alpha-quartz silicon dioxide, nitrogen-copper pair (N_O–Cu_i), charge +1, spin 1/2, about C1 symmetry, nucleus: O with 2 Si at 1.61 to 1.63 Å, 2.82 Å from the atom with the most spin
functional: DD-PBE0 on HSE06 geometries
isotropic hyperfine parameter a for ¹⁷O: -2.67 MHz
anisotropic part b of the ¹⁷O hyperfine interaction (A∥ = a_iso + 2b): -1.42 MHz
quadrupolar coupling constant χ of oxygen-17: -5.51 MHz
local spin population from Voronoi analysis: 0.006 electrons

monoclinic hafnia, cobalt replacing hafnium (Co_Hf), charge -1, spin 2, about C1 symmetry, nucleus: O with 1 Co at 1.93 Å and 2 Hf at 2.07 to 2.12 Å, 1.93 Å from the atom with the most spin
functional: r2SCAN on HSE06 geometries
remark: in a test radical the isotropic part was over 25% off the all-electron value
isotropic hyperfine parameter a for ¹⁷O: -20.7 MHz
anisotropic part b of the ¹⁷O hyperfine interaction (A∥ = a_iso + 2b): 4.34 MHz